Task: estimate the rev-vdW-DF2 result for the reaction Ta(CH2)(CH3)* → Ta(CH3)* + CH2* on N-terminated ε-TaN(10-11).
Answer: length of the breaking Ta-C bond in the transition state 3.21 Å, ν‡ (magnitude of the imaginary frequency, fixed slab) 97 cm^-1, net adsorbate charge at the transition state from Bader analysis -0.02 e and zero-point energy contribution to the forward activation barrier -0.04 eV